Calculated properties

compound	system	functional	remark	long-range diffusion barrier relative to the most stable site, q = +1 [eV]
interstitial hydrogen in amorphous InGaZnO4 quenched at 3 K/ps	N = 168 atoms, sample 1	HISS	a learned potential made the glass; the activation energy is too high, to judge by measurements; corrected for the glass's own relaxation	1.55